Computed values

Within r2SCAN, Y2PdCu2 (No. 12) is found to have an intensity reflection coefficient at 450 nm of 47 %, an intensity reflection coefficient at 550 nm of 52 %, an intensity reflection coefficient at 633 nm of 60 % and an intensity reflection coefficient at 650 nm of 61 %.

Sc5Rh4Ir (No. 123) was studied in r2SCAN, where its intensity reflection coefficient at 450 nm equals 30 %, its intensity reflection coefficient at 550 nm equals 47 %, its intensity reflection coefficient at 633 nm equals 62 % and its intensity reflection coefficient at 650 nm equals 63 %.

Within r2SCAN, Pd2Sn4Sb (No. 166) is found to have an intensity reflection coefficient at 450 nm of 71 %, an intensity reflection coefficient at 550 nm of 75 %, an intensity reflection coefficient at 633 nm of 73 % and an intensity reflection coefficient at 650 nm of 73 %.

Within r2SCAN, SrTcMnP2 (No. 119) is found to have an intensity reflection coefficient at 450 nm of 42 %, an intensity reflection coefficient at 550 nm of 47 %, an intensity reflection coefficient at 633 nm of 45 % and an intensity reflection coefficient at 650 nm of 45 %.

CaNi12B6 (R-3m) was studied in r2SCAN, where its intensity reflection coefficient at 450 nm equals 49 %, its intensity reflection coefficient at 550 nm equals 54 %, its intensity reflection coefficient at 633 nm equals 60 % and its intensity reflection coefficient at 650 nm equals 60 %.

NiAl3 (P42/n) was studied in r2SCAN, where its intensity reflection coefficient at 450 nm equals 65 %, its intensity reflection coefficient at 550 nm equals 65 %, its intensity reflection coefficient at 633 nm equals 68 % and its intensity reflection coefficient at 650 nm equals 69 %.

NiRh2Zn (I-4m2) was studied in r2SCAN, where its intensity reflection coefficient at 450 nm equals 69 %, its intensity reflection coefficient at 550 nm equals 71 %, its intensity reflection coefficient at 633 nm equals 67 % and its intensity reflection coefficient at 650 nm equals 67 %.

Y3Zn2Si4 (No. 12) was studied in r2SCAN, where its intensity reflection coefficient at 450 nm equals 48 %, its intensity reflection coefficient at 550 nm equals 55 %, its intensity reflection coefficient at 633 nm equals 56 % and its intensity reflection coefficient at 650 nm equals 56 %.

Ca12MgZn6 (Im-3) was studied in r2SCAN, where its intensity reflection coefficient at 450 nm equals 65 %, its intensity reflection coefficient at 550 nm equals 73 %, its intensity reflection coefficient at 633 nm equals 77 % and its intensity reflection coefficient at 650 nm equals 78 %.

YCo2 (P6/mmm) was studied in r2SCAN, where its intensity reflection coefficient at 450 nm equals 59 %, its intensity reflection coefficient at 550 nm equals 59 %, its intensity reflection coefficient at 633 nm equals 56 % and its intensity reflection coefficient at 650 nm equals 54 %.

Within r2SCAN, SrCuAu (No. 187) is found to have an intensity reflection coefficient at 450 nm of 49 %, an intensity reflection coefficient at 550 nm of 48 %, an intensity reflection coefficient at 633 nm of 50 % and an intensity reflection coefficient at 650 nm of 49 %.

Within r2SCAN, CaCu2ZnSi (No. 44) is found to have an intensity reflection coefficient at 450 nm of 61 %, an intensity reflection coefficient at 550 nm of 60 %, an intensity reflection coefficient at 633 nm of 57 % and an intensity reflection coefficient at 650 nm of 57 %.

CaSn5 (P6/mmm) was studied in r2SCAN, where its intensity reflection coefficient at 450 nm equals 78 %, its intensity reflection coefficient at 550 nm equals 80 %, its intensity reflection coefficient at 633 nm equals 80 % and its intensity reflection coefficient at 650 nm equals 80 %.

BaAg2SbAs (P4/nmm) was studied in r²SCAN+rVV10, where its intensity reflection coefficient at 450 nm equals 39 %, its intensity reflection coefficient at 550 nm equals 31 %, its intensity reflection coefficient at 633 nm equals 26 % and its intensity reflection coefficient at 650 nm equals 27 %.

HoP (Fm-3m) was studied in r2SCAN, where its intensity reflection coefficient at 450 nm equals 33 %, its intensity reflection coefficient at 550 nm equals 34 %, its intensity reflection coefficient at 633 nm equals 37 % and its intensity reflection coefficient at 650 nm equals 37 %.

La3Mg2In (No. 123) was studied in r2SCAN, where its intensity reflection coefficient at 450 nm equals 57 %, its intensity reflection coefficient at 550 nm equals 58 %, its intensity reflection coefficient at 633 nm equals 57 % and its intensity reflection coefficient at 650 nm equals 57 %.